Computed values

Compound; Space group; System; Method; Remark; Solute-vacancy binding energy (positive if they attract) [eV]
Ni₂Si; Pnma; La diffusion via vacancies, Ni sublattice, paired with V_Ni, lattice parameters b < a < c; PBEsol on r²SCAN geometries; "not checked against measurements; the host rearranges differently round the pair and the lone vacancy; in the lowest pair an atom of Si has filled the Ni vacancy and left its own site empty"; 1.64
HfC; Fm3̄m; Os diffusion via vacancies, substitutional on the Hf site, paired with V_Hf; PBEsol on r²SCAN geometries; not checked against measurements; 1.90